Calculated properties

| Compound | Case | Functional | Remark | Result |
|---|---|---|---|---|
| atomic C on the Nb(110) surface | 1.6 C atoms/nm², most stable site | rev-vdW-DF2 | - | h_C above the clean-surface top atomic plane 0.25 Å; C–Nb nearest-neighbour distance 2.05 Å; Bader charge of the carbon atom -1.56 e |
| C-substituted Mo(100) (one host atom replaced in the top layer) | C displaced from the lattice site after relaxation | rev-vdW-DF2 | metastable, as the impurity lies lower away from the site | h_C above the clean-surface top atomic plane -1.01 Å; off-site displacement of C 1.03 Å; C–Mo nearest-neighbour distance 2.16 Å; Bader charge of the carbon atom -1.28 e; max. host atom displacement 0.45 Å |
| C_Cu in CuAl2(001) (θ phase, Al-terminated, site depth 1.0 Å) | C displaced from the lattice site after relaxation | rev-vdW-DF2 | - | h_C above the clean-surface top atomic plane 0.33 Å; off-site displacement of C 1.30 Å; C–Al nearest-neighbour distance 2.01 Å; Bader charge of the carbon atom -2.66 e; max. host atom displacement 0.34 Å |
| C in place of one Si atom in the top plane of the Si-terminated TaSi2(10-12) surface | - | rev-vdW-DF2 | - | h_C above the clean-surface top atomic plane -0.59 Å; off-site displacement of C 0.61 Å; C–Si nearest-neighbour distance 2.10 Å; C–Ta nearest-neighbour distance 2.28 Å; Bader charge of the carbon atom -1.54 e; max. host atom displacement 0.15 Å |
| C substituting for one Rh atom 0.7 Å beneath the stepped Rh(211) surface | C displaced from the lattice site after relaxation | rev-vdW-DF2 | metastable, as a structure with a displaced host atom lies lower | h_C above the clean-surface top atomic plane -2.04 Å; off-site displacement of C 1.73 Å; C–Rh nearest-neighbour distance 1.95 Å; Bader charge of the carbon atom -0.46 e; max. host atom displacement 0.14 Å |
| substitutional C at the Co site 4.1 Å below the Al/Co-terminated CoAl(110) surface | C displaced from the lattice site after relaxation | rev-vdW-DF2 | - | h_C above the clean-surface top atomic plane -3.43 Å; off-site displacement of C 0.97 Å; C–Co nearest-neighbour distance 1.89 Å; C–Al nearest-neighbour distance 2.08 Å; Bader charge of the carbon atom -1.92 e; max. host atom displacement 0.09 Å |
| one C solute atom at a top-plane substitutional site of the Ir(211) stepped surface | C displaced from the lattice site after relaxation | rev-vdW-DF2 | - | h_C above the clean-surface top atomic plane -0.43 Å; off-site displacement of C 1.89 Å; C–Ir nearest-neighbour distance 1.96 Å; Bader charge of the carbon atom -0.46 e; max. host atom displacement 0.09 Å |
| interstitial carbon just below the silicon-terminated (10-12) surface of NbSi2 | 1.0 × 10¹⁴ C atoms/cm², most stable position in the 2.15–4.3 Å depth range | rev-vdW-DF2 | - | h_C above the clean-surface top atomic plane -4.58 Å; C–Si nearest-neighbour distance 1.98 Å; Bader charge of the carbon atom -2.33 e |
| C_Co defect 4.3 Å beneath the Co/Si-terminated (100) surface of CoSi | C displaced from the lattice site after relaxation | rev-vdW-DF2 | run without spin, though it may be magnetic | h_C above the clean-surface top atomic plane -3.83 Å; off-site displacement of C 1.17 Å; C–Co nearest-neighbour distance 1.88 Å; C–Si nearest-neighbour distance 1.91 Å; Bader charge of the carbon atom -1.82 e; max. host atom displacement 0.33 Å |
| C substituting for one Ti atom at a depth of 1.8 Å in Si-terminated C54 TiSi2(111) | unit cell with a < b < c, C leaves the site during geometry optimization | rev-vdW-DF2 | the clean surface is partly reconstructed | h_C above the clean-surface top atomic plane 0.02 Å; off-site displacement of C 2.20 Å; C–Si nearest-neighbour distance 1.85 Å; C–Ti nearest-neighbour distance 2.14 Å; Bader charge of the carbon atom -2.31 e; max. host atom displacement 1.00 Å |
| C_Ni defect 4.0 Å beneath the Ni/Si-terminated (111) surface of NiSi | shortest axis b, longest axis c, carbon relaxes out of the lattice site | rev-vdW-DF2 | - | h_C above the clean-surface top atomic plane -3.77 Å; off-site displacement of C 0.96 Å; C–Si nearest-neighbour distance 1.89 Å; C–Ni nearest-neighbour distance 2.01 Å; Bader charge of the carbon atom -2.30 e; max. host atom displacement 0.60 Å |
| transition state for C diffusion into Si-terminated PtSi(011) | axes b < a < c, 1.3 C atoms/nm², between its most stable site up to 2.37 Å deep and that 2.37 to 4.73 Å deep | rev-vdW-DF2 | - | h_C above the clean-surface top atomic plane -2.72 Å; C–Si nearest-neighbour distance 1.83 Å; C–Pt nearest-neighbour distance 2.15 Å; Bader charge of the carbon atom -1.95 e |
| C adsorbed on Si-terminated CoSi2(111) | C coverage 2.0 atoms/nm², lowest-energy site | rev-vdW-DF2 | - | h_C above the clean-surface top atomic plane 0.19 Å; C–Si nearest-neighbour distance 1.86 Å; C–Co nearest-neighbour distance 1.94 Å; Bader charge of the carbon atom -1.95 e |
| C substituting for one Ni atom 5.2 Å beneath the (100) surface of ferromagnetic Ni | C displaced from the lattice site after relaxation | rev-vdW-DF2 | - | h_C above the clean-surface top atomic plane -5.17 Å; off-site displacement of C 1.62 Å; C–Ni nearest-neighbour distance 1.82 Å; Bader charge of the carbon atom -0.60 e; change in the slab's magnetic moment -3.0 μB; max. host atom displacement 0.10 Å |
| Si-terminated IrSi(011) surface with one Si atom at 4.5 Å depth replaced by C | c > a > b cell setting | rev-vdW-DF2 | - | h_C above the clean-surface top atomic plane -4.70 Å; off-site displacement of C 0.46 Å; C–Ir nearest-neighbour distance 2.08 Å; Bader charge of the carbon atom -0.47 e; max. host atom displacement 0.37 Å |
| C_Al defect in the topmost plane of the Al-terminated (110) surface of Al3Ti | C displaced from the lattice site after relaxation | rev-vdW-DF2 | - | h_C above the clean-surface top atomic plane -0.87 Å; off-site displacement of C 1.34 Å; C–Al nearest-neighbour distance 2.00 Å; C–Ti nearest-neighbour distance 2.04 Å; Bader charge of the carbon atom -2.52 e; max. host atom displacement 0.18 Å |